DFT results

the aqueous half-reaction [WOF3(OH)(H2O)] + e⁻ ⇌ [WOF3(OH)(H2O)]⁻ / ωB97M-V/C-PCM//B3LYP-D4 with no outer waters and a literature proton hydration energy (remark: the same calculation in ωB97M-V/SMD missed its lab check) / standard reduction potential E° versus the standard hydrogen electrode -0.06 V
polar Pca2₁ phase of ZrO₂ with 6.25 cat.% Eu and compensating vacancies on 1.56% of O sites, 0 GPa, Zr₃₀Eu₂O₆₃ quasirandom supercell, single configuration / hybrid DFT (HSE06) (remark: not checked against measurements; 4f levels left out) / calculated band-gap energy (counting any defect levels) 5.2 eV